the gas-phase ligand exchange TaBr5 + AlH3 → TaHBr4 + AlH2Br / transition-state theory with Eckart tunneling on r2SCAN-D4//ωB97X-D3(BJ) (remark: not checked against measurements; in ωB97M-V at 300 °C it's limited by collisions, so only an upper bound; overstated, as the saddle lies below the reactants) / log10 k_HPL at 100 °C (k in cm³/molecule/s): -9.4 / log10 k_HPL at 200 °C (k in cm³/molecule/s): -9.3 / log10 k_HPL at 300 °C (k in cm³/molecule/s): -9.3 / log10 k_HPL at 400 °C (k in cm³/molecule/s): -9.3
reaction of Al(CH₃)₂Cl with SiH₄ to form Al(SiH₃)(CH₃)₂ and HCl in the gas phase / transition-state theory with Eckart tunneling on PW6B95-D3(BJ)//ωB97X-D3(BJ) (remark: not checked against measurements) / log10 k_HPL at 100 °C (k in cm³/molecule/s): -35.7 / log10 k_HPL at 200 °C (k in cm³/molecule/s): -30.8 / log10 k_HPL at 300 °C (k in cm³/molecule/s): -27.6 / log10 k_HPL at 400 °C (k in cm³/molecule/s): -25.3